{"compound": "P12O25", "space_group": "P21/m", "method": "r2SCAN+rVV10", "bulk modulus [GPa]": 44}
{"compound": "BaIn2BiSb", "space_group": "Pnma", "method": "r2SCAN+rVV10", "bulk modulus [GPa]": 35}
{"compound": "CuFeO2", "space_group": "I41/amd", "method": "r2SCAN+U", "bulk modulus [GPa]": 173, "experiment": "CuFeO2 (delafossite): bulk modulus 156 GPa (powder, 3rd-order Birch-Murnaghan fit to 10 GPa, high-pressure XRD)"}
{"compound": "sinoite (N2OSi2)", "method": "r2SCAN+rVV10", "bulk modulus [GPa]": 126}
{"compound": "Fr2KSb", "space_group": "F-43m", "method": "r2SCAN+rVV10", "bulk modulus [GPa]": 14}
{"compound": "Mn2FeRuO6", "space_group": "R3", "method": "r2SCAN+U", "bulk modulus [GPa]": 161}
{"compound": "Hg5Pd3Te", "space_group": "Pnma", "method": "r2SCAN+rVV10", "bulk modulus [GPa]": 89}
{"compound": "half-Heusler LiMgSb", "space_group": "F-43m", "method": "r2SCAN+rVV10", "bulk modulus [GPa]": 41}
{"compound": "Si3N4", "space_group": "P-3m1", "method": "DFT-r2SCAN", "bulk modulus [GPa]": 107, "experiment": "Si3N4 (β, P63/m): bulk modulus 225 GPa (ceramic, sintered with 2 wt% Al2O3 and 6 wt% Y2O3, over 99.5% dense)"}
{"compound": "FeLiSe2", "space_group": "I-42d", "method": "r2SCAN+rVV10", "bulk modulus [GPa]": 39}
{"compound": "AlV2O4", "space_group": "P212121", "method": "r2SCAN+U", "bulk modulus [GPa]": 174}
{"compound": "F2Ni6O5", "space_group": "R-3m", "method": "r2SCAN+U+rVV10", "bulk modulus [GPa]": 111}